Calculated properties

Crystal; Case; Theory; Remark; Result
2×1-reconstructed Si(100) slab with both atoms of every dimer singly Cl-terminated; "surface Si atom (bonded to 3 Si, and to C of the adsorbate; 1.9 Å below the adsorbate-free surface's top heavy atom) beside reacted InMe3 (split into C2H6ClIn (with Cl from the slab, with no bond to the surface) and CH3 (on Si)), adsorption density 0.85 nm⁻²"; HSE06 ΔSCF on r2SCAN+rVV10 geometries; "its lab check passed, but had no case like this; other products may be lower"; "Si 2p3/2 binding energy (referenced to the vacuum level of the adsorbate-free surface, calibrated to one measured line) 105.27 eV; Si 2p3/2 BE shift from the substrate signal 0.20 eV"
bare NiSi (010) substrate (Pnma axes, b < a, c); "surface Si atom (bonded to 4 Ni and Si, and to Si of the adsorbate; 0.2 Å above the adsorbate-free surface's top heavy atom; one of 2 alike) beside reacted SiCl2 (split into ClSi (on Ni and Si) and Cl (on Si)), adsorption density 0.89 nm⁻²"; RPBE ΔSCF on r2SCAN+rVV10 geometries; "its lab check passed, but had no case like this; the thin slab distorts; the surface is metastable, as it has a lower form; other products may be lower"; "Si 2p3/2 core-electron binding energy (CEBE) from EF on a scale anchored to one measured line 99.09 eV; Si 2p3/2 BE shift from the substrate signal -0.59 eV"
dehydrated a-SiO2 (strained, exposed Si sites, 1.4 free OH nm⁻²); "surface Si atom (bonded to 3 O, and to C of the adsorbate; 1.4 Å below the adsorbate-free surface's top heavy atom) beside reacted AlEt3 (split into C4H10Al (on O) and C2H5 (on Si)), adsorption density 0.69 nm⁻²"; r2SCAN ΔSCF on r2SCAN+rVV10 geometries; "its lab check passed, but had no case like this; one small patch, and a learned potential made the glass; the surface is metastable, as it has a lower form; other products may be lower"; "Si 2p3/2 binding energy (referenced to the vacuum level of the adsorbate-free surface, calibrated to one measured line) 108.18 eV; Si 2p3/2 BE shift from the substrate signal -0.63 eV; Si 2p3/2 CLS in the initial-state approximation, relative to the substrate peak -0.48 eV; final-state (screening) contribution to the Si 2p3/2 binding energy shift from the substrate line -0.15 eV"
bare CoSi2(111), ending in a Si-Co-Si trilayer; "surface Si atom (bonded to 3 Co and Si, and to Cl and W of the adsorbate; 0.1 Å above the adsorbate-free surface's top heavy atom) beside reacted WCl5 (split into Cl2W (on Co and Si), 2 × Cl (on Si) and Cl (on Co and Si)), coverage 0.91 per nm²"; PBEsol ΔSCF on r2SCAN+rVV10 geometries; "its lab check passed, but had no case like this; other products may be lower"; "Si 2p3/2 core-electron binding energy (CEBE) from EF on a scale anchored to one measured line 99.74 eV; Si 2p3/2 BE shift from the substrate signal 0.16 eV"
a-Al2O3 functionalized with OH at 7.2 groups/nm²; Si atom (bonded to 2 H and 2 N) of intact adsorbed SiH2(NMe2)2, adsorption density 0.90 nm⁻²; HSE06 ΔSCF on r2SCAN+rVV10 geometries; "its lab check passed, but had no case like this; one small patch, and a learned potential made the glass; the surface is metastable, as it has a lower form"; Si 2p3/2 binding energy (referenced to the vacuum level of the adsorbate-free surface, calibrated to one measured line) 106.85 eV
amorphous Si3N4 bearing 4.3 NH2 groups and 4.3 NH groups per square nanometer; "surface Si atom (bonded to 4 N, and to O of the adsorbate; 1.7 Å below the adsorbate-free surface's top heavy atom) beside intact adsorbed Hf(OMe)4, adsorption density 0.86 nm⁻²"; r2SCAN ΔSCF on r2SCAN+rVV10 geometries; "its lab check passed, but had no case like this; one small patch, and a learned potential made the glass; the surface is metastable, as it has a lower form"; "Si 2p3/2 binding energy (referenced to the vacuum level of the adsorbate-free surface, calibrated to one measured line) 105.64 eV; Si 2p3/2 BE shift from the substrate signal 0.40 eV; Si 2p3/2 CLS in the initial-state approximation, relative to the substrate peak 0.44 eV; final-state (screening) contribution to the Si 2p3/2 binding energy shift from the substrate line -0.04 eV"
Si0.5Ge0.5(100)-(2×1):H with one H per dimer atom; "surface Si atom (bonded to H, Ge and Si, and to C of the adsorbate; 0.1 Å below the adsorbate-free surface's top heavy atom) beside reacted InMe3 (split into CH3In (on Ge) and 2 × CH3 (on Si)), adsorption density 0.82 nm⁻²"; r2SCAN ΔSCF on r2SCAN+rVV10 geometries; "its lab check passed, but had no case like this; one random arrangement of the alloy; other products may be lower"; "Si 2p3/2 binding energy (referenced to the vacuum level of the adsorbate-free surface, calibrated to one measured line) 104.28 eV; Si 2p3/2 BE shift from the substrate signal 0.33 eV; Si 2p3/2 CLS in the initial-state approximation, relative to the substrate peak -0.11 eV; final-state (screening) contribution to the Si 2p3/2 binding energy shift from the substrate line 0.44 eV"